clean Si(111)-2×2 with adatoms, reaction H2S(g) → SH* + H* (dissociative adsorption; SH goes to the Si adatom and H to the Si rest atom) at an adatom and the nearest rest atom (bare Si and bare Si), 1.54 nm² cell by r2SCAN+rVV10 => length of the new S-Si bond in the product 2.15 Å, length of the new H-Si bond in the product 1.49 Å
gaseous Si(NH2)(OMe), name: amido(methoxo)silicon by G0W0@ωB97X-D3(BJ)//ωB97X-D3(BJ) => binding energy of occupied level 1 (counted from the highest, with levels of like energy grouped) 9.0 eV, binding energy of occupied level 2 (counted from the highest, with levels of like energy grouped) 10.3 eV, binding energy of occupied level 3 (counted from the highest, with levels of like energy grouped) 11.7 eV, binding energy of occupied level 4 (counted from the highest, with levels of like energy grouped) 12.2 eV, binding energy of occupied level 5 (counted from the highest, with levels of like energy grouped) 14.7 eV, binding energy of occupied level 6 (counted from the highest, with levels of like energy grouped) 15.8 eV
a-In–Ga–Zn–O with cation ratio In:Ga:Zn = 1:3:6, Zn atom (bonded to 4 O; 2.91 Å from the defect) at an O vacancy holding one H (charge +1; as H on metal; the missing O was bonded to 1 Ga and 2 Zn; nearest metals Zn at 1.8 Å, Ga at 1.8 Å, Ga at 2.8 Å, Zn at 2.9 Å and Zn at 3.4 Å) by HSE06 on r2SCAN geometries (remark: such values missed their lab check; a learned potential made the glass) => quadrupole coupling C_Q of ⁶⁷Zn -20.3 MHz
isolated Pt(ads) at step B (triangular microfacet) of Zr(0001) by transition-state theory on RPBE with PBEsol's prefactor (remark: the same calculation in r2SCAN+rVV10 missed its lab check on barriers; the program warned about an electronic state; the slab's magnetism may be an artefact; only a scale, as the barrier is under 3 kT) => rate per path of hopping along the step's foot (250 °C) 7.4e+10 s⁻¹, rate per path of hopping along the step's foot (400 °C) 1.4e+11 s⁻¹
Co diffusing along the Σ11 (332)[1-10] STGB of fcc Cu by DFT (r2SCAN) (remark: this method missed its lab check) => segregation energy from its most stable site in bulk Cu (negative if bound) 0.00 eV
otherwise clean InAs(110), reaction Ga(C2H5)2* → GaC2H5* + H* + C2H4(g) (β-hydride elimination; the group's β H atom goes to a surface In atom that is bonded to its site) at two bonded surface atoms (In-H and As-Ga(C2H5)2), 1.57 nm² cell by RPBE//r2SCAN+rVV10 (remark: not checked against measurements) => reaction energy (to the separated products) 0.95 eV, reaction energy (to the adsorbed products, before desorption) 1.06 eV, desorption energy of the gaseous product -0.11 eV
bare Pt(111), ordered monolayer of the alcohol C10H5F17O (R-OH → RO* + ½ H2, R = 1H,1H,2H,2H-perfluorodecyl), 3 molecules per nm², 1 per cell by optB88-vdW on rev-vdW-DF2 geometries (remark: this kind of calculation missed its lab check; such changes were mostly too negative; noisy by about 0.05 eV) => change in work function on coating -0.29 eV
rhodium (space group Fm-3m), C_i-F_Rh defect pair (F off-center), supercell size: 108 sites by DFT (r2SCAN) (remark: not checked against measurements; may include binding to the vacancy beside F) => binding energy (of the most stable configuration found, positive if they attract) 0.438 eV
gallium phosphide (space group F-43m), H_i at the Ga-terminated core of the Lomer dislocation, Burgers vector 1/2⟨110⟩, line along ⟨110⟩, glide plane (001), core structure: 5/7 ring, one defect per 15.4 Å of line by HSE06 on r2SCAN geometries (remark: not checked against measurements; the crystal between the cell's cores is strongly sheared) => most stable charge state (at the core, Fermi level at mid-gap) 1 e, most stable charge state (in the bulk, Fermi level at mid-gap) 1 e, transition level above the bulk valence band (+1/-1, in the bulk) 1.30 eV
In-Ga-O in the amorphous phase (In:Ga at. ratio 2:1), O atom (bonded to 2 In and 2 Ga; 3.44 Å from the defect) at an O vacancy holding one H (charge -1; as H on metal; the missing O was bonded to 3 In and 1 Ga; nearest metals In at 1.9 Å, Ga at 2.1 Å, In at 2.1 Å, In at 2.6 Å and In at 3.3 Å) by DFT (r2SCAN) (remark: not checked against measurements; a learned potential made the glass; the structure isn't a minimum in HSE06; it may ionize in a larger cell; metals trap two of the electrons, and in HSE06 such forms are almost never as stable as charge +1; without the cell's charged background, about 0.2 eV higher per unit of positive charge; with the core hole its sign may differ) => initial-state O 1s binding-energy shift (relative to its element's mean in the defect-free film) -0.07 eV, initial-state O 1s binding-energy shift (relative to the same atom without the defect) -0.10 eV
elementary step SiHCl3* → SiHCl2* + Cl* on CoSi(100) (Co/Si termination, CH2CHCH2 precoverage 3.4 nm⁻²), A = 1.17 nm² by rev-vdW-DF2 (remark: the barrier may be too high, as the path starts above the reactants' lowest state; the layer rearranges into a higher form than its reference, and a lower one may exist; the barrier may be too low, as DFT didn't follow the whole path) => Si-Cl distance in the transition state (breaking bond) 3.02 Å, magnitude of the transition state's imaginary frequency (rigid slab) 3 cm-1, net Bader charge on the adsorbate in the transition state -0.74 e, zero-point correction to the forward barrier 0.00 eV
0°-aligned CdCl2 bilayer with AbC-BcA stacking order, registry given bottom first, anions in caps by rev-vdW-DF2 with spin-orbit coupling (remark: not checked against measurements) => calculated band gap 3.60 eV
In-Ga-O in the amorphous phase (In:Ga at. ratio 1:5), Ga atom (bonded to 4 O; 2.56 Å from the defect) at interstitial H (charge +1; as a hydroxyl; nearest metals Ga at 2.3 Å, Ga at 2.5 Å, In at 2.5 Å, Ga at 2.6 Å and Ga at 3.0 Å) by HSE06 on r2SCAN geometries (remark: such values missed their lab check; a learned potential made the glass) => quadrupole coupling C_Q of ⁷¹Ga -19.1 MHz
reaction Si2Cl6* → SiCl2SiCl3* + Cl* on Si-terminated PtSi(011) (axes b < a < c) precovered with 5.7 Cl per nm², A = 1.58 nm² by optB88-vdW//rev-vdW-DF2 (remark: the same calculation in rev-vdW-DF2 missed its lab check on clean surfaces' barriers; the surface itself rearranges; DFT didn't follow the whole path) => activation barrier from the adsorbed reactant 2.10 eV, energy of the transition state relative to the gas-phase reactant 1.61 eV
bare Ir(111), ordered monolayer of the carboxylic acid C12H22O2 (R-COOH → RCOO* + ½ H2, R = undec-10-enyl), 3.93 molecules per nm², 1 per cell by optB88-vdW on rev-vdW-DF2 geometries (remark: this kind of calculation missed its lab check; such changes were mostly too negative; noisy by about 0.05 eV) => change in work function on coating -1.74 eV
OH-covered bixbyite Y2O3(111), bridging OH site density 3.1 per nm², reaction O-H* + Si2Cl6 → O-Si(SiCl3)Cl2* + HCl (first ligand exchange; SiCl3 = trichlorosilyl), surface supercell of 1.94 nm² by r2SCAN+rVV10 (remark: the saddle may be that of another motion) => zero-point correction to the activation barrier (from the adsorbed state) -0.13 eV, zero-point correction to the transition-state energy (relative to the separated reactants) -0.07 eV
gaseous Mo(CH3)Br3 by PW6B95-D3(BJ)//ωB97X-D3(BJ) (remark: the singlet is spin-contaminated, so the true gap may be twice this) => energy of the singlet relative to the triplet 34.6 kJ/mol
amorphous SiO2 surface with OH at an areal density of 4.1 nm⁻², N atom (in C6H18N3Ta; bonded to 2 C and Ta; one of 3 alike) of the adsorbed product of the step O-H* + O-Ta(NMe2)4* → (O)2Ta(NMe2)3* + HNMe2 (earlier: Ta(NMe2)5 binds at O-H and loses NMe2 as HNMe2), at a coverage of 0.69/nm² by PBEsol ΔSCF on r2SCAN+rVV10 geometries (remark: not checked against measurements; one small patch, and a learned potential made the glass; the surface is metastable, as it has a lower form; the product may have lower forms) => core-level N 1s binding-energy shift (relative to N bonded to 2 C and Ta in gaseous Ta(NMe2)5, a mean over 5 such atoms) 0.80 eV
amorphous Ga-Zn oxide (Ga:Zn = 1:2), O atom (neighbours Ga at 1.88 Å (which has 4 O), Zn at 1.95 Å (4 O), Zn at 1.99 Å (4 O)), defect-free, quenched sample 2, 1 eV broadening, energy scale calibrated to ZnO's measured peak by r2SCAN with a full core hole (remark: such values missed their lab check; a learned potential made the glass) => onset of the O K-edge absorption (where the cross-section reaches 0.25 Mb) 531.98 eV, centroid of the O K-edge absorption (over 528 to 548 eV) 538.53 eV, peak energy of the O K-edge absorption (1st of 4 peaks) 533.9 eV, peak energy of the O K-edge absorption (2nd of 4 peaks) 536.4 eV, peak energy of the O K-edge absorption (3rd of 4 peaks) 543.2 eV, peak energy of the O K-edge absorption (4th of 4 peaks) 546.1 eV
(Mg, Sn)-codoped GaN in the rocksalt structure (25% and 25% of cation sites, respectively), fully relaxed, single Ga24Mg12Sn12N48 SQS by DFT (LDA) (remark: not checked against measurements) => lattice constant a 4.320 Å
molybdenum phosphide (space group P-6m2), Rh diffusion by exchange with a vacancy, occupying the P lattice site, associated with a missing P atom by RPBE on r2SCAN geometries (remark: not checked against measurements; an upper bound; activation energies built on it missed their lab check) => migration barrier (within the (001) plane) 1.82 eV, upper bound on the migration barrier (in all three dimensions) 3.21 eV, top of the highest hop in which the guest moves (above the lowest guest-vacancy pair) 1.13 eV
Ga-Zn-O in the amorphous phase (Ga:Zn at. ratio 5:1), Ga atom (bonded to 4 O at 1.82 to 1.87 Å) (the higher in coupling of 2 such), pristine, quenched model 5 by r2SCAN with semicore states (remark: such values missed their lab check; a learned potential made the glass) => quadrupole coupling C_Q of ⁷¹Ga 22.1 MHz
gaseous W(C6H6)(CO)3, name: (benzene)tricarbonyltungsten by G0W0@ωB97X-D3(BJ)//ωB97X-D3(BJ) (remark: not checked against measurements) => binding energy of occupied level 7 (counted from the highest, with levels of like energy grouped) 15.3 eV, binding energy of occupied level 8 (counted from the highest, with levels of like energy grouped) 15.8 eV, binding energy of occupied level 9 (counted from the highest, with levels of like energy grouped) 15.8 eV, binding energy of occupied level 10 (counted from the highest, with levels of like energy grouped) 16.9 eV, binding energy of occupied level 11 (counted from the highest, with levels of like energy grouped) 17.7 eV, binding energy of occupied level 12 (counted from the highest, with levels of like energy grouped) 18.1 eV
the gas-phase ligand exchange RuOF4 + SiH2I2 → RuOF3I + SiH2FI by PW6B95-D3(BJ)//ωB97X-D3(BJ) (remark: not checked against measurements) => activation enthalpy at 298 K (from separated reactants, singlet path) 13.6 kJ/mol
In-Ga-O in the amorphous phase (In:Ga at. ratio 3:1), In atom (neighbours O at 2.10, 2.10, 2.21, 2.27 and 2.50 Å; H at 1.84 Å; nearest metal Ga at 3.10 Å; 1.84 Å from the defect) at interstitial H (charge -1; as H on metal; nearest metals In at 1.8 Å, In at 2.3 Å, Ga at 2.4 Å, Ga at 2.6 Å and Ga at 2.9 Å) by HSE06 ΔSCF on r2SCAN geometries (remark: not checked against measurements; a learned potential made the glass; it may ionize in a larger cell; usually not the lowest form at this charge; without the cell's charged background, about 0.2 eV higher per unit of positive charge) => core-level In 3d binding-energy shift (relative to its element's mean in the defect-free film) -0.68 eV
Ga-for-Cu substitution in amorphous Cu50Zr50, averaged over sites by RPBE on r2SCAN geometries (remark: the same calculation in r2SCAN missed its lab check; a learned potential made the glass; some hops end in hardly any well; only 1 site gave a value; sites were chosen for an easy hop of the host's atom) => activation energy of the vacancy hop relative to Cu's own (barrier difference less binding) -0.18 eV
second transition state in the aqueous oxidation of the Si-Si bond of SiHF2-SiH3 (a cluster model of silicon) by H2O2 with F⁻, 3 further explicit waters, etchant at 1 mol/L, its parts already together, multistep oxidation; at this point: 3 H transfers by ωB97M-V/SMD//B3LYP-D4 => Si-Si Wiberg bond order (bond to the leaving group) 0.90, intrinsic atomic orbital charge on the central Si 1.30 e, intrinsic atomic orbital charge on the leaving Si 0.30 e
In-Zn-O in the amorphous phase (In:Zn at. ratio 1:3), O atom (bonded to 1 In and 3 Zn; 3.15 Å from the defect) at interstitial H (charge +1; as a hydroxyl; nearest metals Zn at 2.4 Å, Zn at 2.5 Å, In at 2.6 Å, In at 2.7 Å and In at 2.7 Å) by LAK on r2SCAN geometries (remark: such values missed their lab check; a learned potential made the glass) => quadrupole coupling C_Q of ¹⁷O 2.55 MHz
WOCl3I + HI → WOCl2I2 + HCl TS (protolysis, gas phase), singlet pathway by ωB97X-D3(BJ) => W-Cl distance (breaking bond) 2.55 Å, W-Cl Mayer bond order (breaking bond) 0.68, H-I distance (breaking bond) 1.71 Å, H-I Mayer bond order (breaking bond) 0.73, W-I distance (forming bond) 2.93 Å, W-I Mayer bond order (forming bond) 0.50
a-In–Ga–Zn–O with cation ratio In:Ga:Zn = 1:3:2, Ga atom (with a share of the trapped electrons; neighbours O at 1.83, 2.02 and 2.05 Å; nearest metal Zn at 2.37 Å; 1.56 Å from the defect) at an O vacancy holding one H (charge -1; as H on metal; the missing O was bonded to 2 Ga and 1 Zn; nearest metals Ga at 1.6 Å, Zn at 1.7 Å, Ga at 1.9 Å, Ga at 2.9 Å and Zn at 3.4 Å) by DFT (r2SCAN) (remark: not checked against measurements; a learned potential made the glass; it may ionize in a larger cell; metals trap two of the electrons, and in HSE06 such forms are almost never as stable as charge +1; without the cell's charged background, about 0.2 eV higher per unit of positive charge; with the core hole its sign may differ) => initial-state Ga 1s binding-energy shift (relative to its element's mean in the defect-free film) -0.41 eV, initial-state Ga 1s binding-energy shift (relative to the same atom without the defect) -0.45 eV
GaN (0001) slab carrying 0.75 F per top Ga, ligand transfer F* + Si(CH3)4 → CH3* + SiF(CH3)3, which hands CH3 to a top Ga atom (originally bonded to 3 N and 3 F), cell area 1.40 nm² by RPBE//r2SCAN+rVV10 (remark: r2SCAN+rVV10 missed its lab check on barriers; a higher saddle may lie on the way; a more strongly bound state lies off this path; other bonds change too; the polar slab has an unscreened field) => overall barrier (largest rise from any state to a later one, desorption included) 0.85 eV
a-In–Ga–Zn–O with cation ratio In:Ga:Zn = 1:4:1, O atom (bonded to 1 In, 2 Ga and 1 Zn at 1.93 to 2.27 Å), pristine, quenched model 4 by LAK on r2SCAN geometries (remark: such values missed their lab check; a learned potential made the glass) => quadrupole coupling C_Q of ¹⁷O 2.31 MHz